LDA gives ZnRhCa (110) [Pnma] (11.1 Å film) (remark: doubtful: it includes the strain energy of another functional's geometry) a surface energy γ of 1.7 J m⁻². HSE06 gives MoSi2-type Al2Os (001) (8.3 Å film) (remark: doubtful: it includes the strain energy of another functional's geometry) a surface energy γ of 2.2 J m⁻².